| compound | space group | case | functional | remark | result |
|---|---|---|---|---|---|
| SrRbAs | P4/nmm | - | HLE17 | - | electron effective mass 0.28 m_e |
| TiAl3-type InPd3 | I4/mmm | +2% (110) biaxial strain | HSE | - | calculated band gap 0.00 eV |
| BiLu2AsO8 | C2 | +1.2% (001) biaxial strain | r²SCAN | doubtful: the cells may differ in a second way, such as a distortion that only some of them made, so their differences needn't come from the stated change | volume 12.2 Å³/atom |
| Ba2SrSO6 | Fm-3m | at 4.5 GPa | DFT-LDA | - | mean electronic relative permittivity 4.184; long-wavelength refractive index (mean over directions) 2.045; birefringence (extraordinary less ordinary index) 0.000 |
| SnSi7 | P-43m | - | GGA-PBEsol | - | mean lattice thermal conductivity at 300 K 39.09 W/(m K); mean lattice thermal conductivity at 300 K with a single isotope of each element 43.06 W/(m K) |
| Ti2LaBaO5 | P4/mmm | - | MS1 | - | density of states within about 0.2 eV of the Fermi level 0.365 states/eV per atom |
| HgZnTeSe | Cm | - | DFT-LDA | - | formation energy -0.27 eV/atom |
| GaIn2N2As | P3m1 | - | r²SCAN | - | density 6.271 g/cm³; mean distance to the nearest neighbour 2.143 Å; lattice constant a 3.668 Å; lattice constant c 18.28 Å; mean distance from the Ga site to its first shell of neighbours 1.938 Å |
| MgAu2SiSe2Te2 | C2 | - | PET-OMAD-S+D3(BJ) (machine-learned potential) | - | lowest optical phonon at the zone centre (negative if imaginary) 36.56 cm⁻¹ |
| MoW4Nb | Amm2 | - | DFT-LDA | - | calculated band gap 0.00 eV |
| KRbBr2 | Fm-3m | fixed RbKCl2 cell | DFT-LDA | - | lowest optical phonon at the zone centre (negative if imaginary) 124.9 cm⁻¹ |
| Ga8PAs3Sb4 | R3m | fixed Al8PAs3Sb4 cell | HISS+SOC | doubtful: the gap is so narrow that the bands may be crossed or inverted | calculated smallest direct gap 0.024 eV |